DFT results

We ran r2SCAN+rVV10 on a free-standing (111) film of 5 cation layers cut from monoclinic (P21/c) Hf0.5Zr0.5O2 (Hf and Zr in alternate planes, at +3% biaxial strain, bare) (remark: not checked against measurements) and found that its normal stress along the film's 7.51 Å in-plane cell edge for bulk material under identical strain (compression negative) is 10.49 GPa, its in-plane stress perpendicular to the 7.51 Å cell edge in the bulk crystal at the same strain (tensile positive) is 7.25 GPa, its absolute value of the bulk shear stress τ_xy at the film's strain (x along the 7.51 Å lattice vector, z along the film normal) is 1.02 GPa, its surface stress component parallel to the 7.51 Å lattice vector (positive = tensile) is 3.30 N/m, its transverse surface stress (90° to the 7.51 Å cell axis, tensile > 0) is 1.79 N/m and its absolute off-diagonal component of the surface stress tensor, with one axis along the 7.51 Å cell edge is 0.50 N/m.